| compound | symmetry | system | theory | remark | substitution energy [eV] |
|---|---|---|---|---|---|
| rock-salt tin selenide | Fm-3m, no. 225 | Bi$_{Sn}$, 1 in 16 | SevenNet-0 (machine-learned potential) | - | 0.30 |
| Li$_{2}$Cu$_{2}$SeTe | P4mm, no. 99 | Br$_{Te}$, 1 in 4 | r²SCAN | - | 0.36 |
| Sn$_{2}$PtS$_{4}$Se$_{2}$ | - | P$_{Se}$ in a sheet, 1 in 6 | r²SCAN | doubtful: it includes the strain energy of another functional's geometry | 1.29 |
| IrCuAl$_{4}$ | I422, no. 97 | Zn$_{Al}$, 1 in 16 | PET-OMat-S (machine-learned potential) | - | 0.44 |
| Hf$_{2}$Ti$_{4}$C$_{3}$N$_{3}$ | P1, no. 1 | P$_{C}$ (site 3 of 3), 1 in 6 | PBEsol | - | 1.17 |
| Pd5CaSe | P4/mmm | Al substituting for Ca, 1 in 4 | PBEsol | - | -0.39 |
| BiSbSeTe$_{2}$ | P1, no. 1 | Ge$_{Bi}$ (next to 1 Se and 5 Te), 1 in 6 | LDA | doubtful: it includes the strain energy of another functional's geometry | 0.36 |
| MgHgS$_{2}$ | R3m, no. 160 | As$_{S}$ (next to 1 Hg and 3 Mg), 1 in 14 | PET-OMat-S (machine-learned potential) | - | 2.48 |
| Pb$_{2}$STe | R-3m, no. 166 | P$_{S}$, 1 in 7 | PBEsol | - | 1.49 |
| Ta$_{3}$NbC$_{4}$ | Cmmm, no. 65 | Cl$_{C}$ (next to 1 Nb and 5 Ta), 1 in 16 | vdW-DF | doubtful: it includes the strain energy of another functional's geometry | 3.00 |
| Cd$_{3}$Zn$_{3}$S$_{4}$Se$_{2}$ | P3m1, no. 156 | Ga$_{Cd}$ (site 2 of 3), 1 in 9 | PBEsol | doubtful | 0.68 |
| SrGaAl$_{2}$As | P3m1, no. 156 | Cd$_{Ga}$, 1 in 6 | r²SCAN | doubtful: two programs disagree under PBEsol | 1.29 |